Simulation summary

two-dimensional GeS monolayer with the SnS-type lattice, biaxial strain of -4%, optimized from a polar starting geometry by HSE06 on r2SCAN+rVV10 geometries (remark: not checked against measurements) → theoretical Eg 1.9 eV
dissociation of adsorbed MoF6 into MoF5* and F* on Si-terminated Mo3Si(110) by harmonic transition-state theory on rev-vdW-DF2 (remark: this method missed its lab check on barriers; the barrier may be too low, as DFT didn't follow the whole path) → log10 of the rate constant of the forward reaction in s⁻¹ at 200 °C 5.3, log10 of the rate constant of the forward reaction in s⁻¹ at 300 °C 6.4, log10 of the rate constant of the forward reaction in s⁻¹ at 400 °C 7.1, log10 of the reverse reaction rate per site in s⁻¹ at unit coverages and 300 °C -3.5, log10 of the probability of reaction per surface impingement from the gas at 300 °C 0.0
Ge-alloyed polar Pca2₁ ZrO2 with Ge on 6.25% of cation sites, (111) film, -2% biaxial strain, Zr30Ge2O64 SQS cell, homogeneous polarization switching via Pbcm with O crossing the cation planes by DFT (LDA) (remark: the same calculation in r2SCAN+rVV10 missed its lab check; real films switch at far lower fields) → intrinsic coercive field from max. dE/dP along the path, forward switching 14.6 MV/cm, intrinsic coercive field from max. dE/dP along the path, backward switching 14.3 MV/cm
gaseous GaFCl2⁻, doublet, anion of: dichlorofluorogallium by ωB97X-D3(BJ) → Hirshfeld charge on Ga 0.18 e, Hirshfeld charge on F -0.40 e, per-atom Cl Hirshfeld charge -0.39 e, net Hirshfeld spin population at the Ga site 0.72, net Hirshfeld spin population at the F site 0.07, spin population (Hirshfeld) of each chlorine atom 0.11